DFT results

When W on Mo's site in a stack of monoclinic HfO2(010) between Mo(110) electrodes with 5.6 more O per nm² (in the electrode's outer plane at interface 1, at a site bonded to 9 Mo + 2 O, 9.4×10¹³ per cm²) is calculated with HSE06 (remark: one site in one model; a hybrid's energy for a metal is a doubtful reference; not checked against measurements), the formation energy at the electrode's Fermi level (against bcc W and bcc Mo) is 0.29 eV.

When H substituting for O in a stack of amorphous Al2O3 sandwiched between TiN(001) electrodes, with 5.2 nm⁻² of excess O (8.8 Å from the electrode's outer plane at interface 1, in the amorphous Al2O3, at a site bonded to 3 Al, 8.6×10¹³ per cm²) is calculated with LAK (remark: one site in one model; includes another atom's leaving its site; includes a wider rearrangement of the stack; a lone defect's would differ; not checked against measurements), the defect formation energy for electrons exchanged with the electrode Fermi level, with respect to H2 and O2 molecules is 4.24 eV.

We ran LAK on La on Hf's site in a stack of monoclinic HfO2(010) between TiN(001) electrodes with 7.5 more O per nm² (10.8 Å from the electrode's outer plane at interface 2, in the monoclinic HfO2, at a site bonded to 7 O, 9.4×10¹³ per cm²) (remark: one site in one model; not checked against measurements) and found that its energy to form the defect with electrons exchanged at the electrode Fermi level and atoms with dhcp lanthanum and hcp hafnium is 2.30 eV.

We ran LAK on N substituting for O in a stack of amorphous SiO2 sandwiched between TaN(001) electrodes, with 4.0 nm⁻² of excess O (9.5 Å from the electrode's outer plane at interface 1, in the amorphous SiO2, at a site bonded to 2 Si, 8.0×10¹³ per cm²) (remark: one site in one model; not checked against measurements) and found that its defect formation energy for electrons exchanged with the electrode Fermi level, with respect to N2 and O2 molecules is 4.86 eV.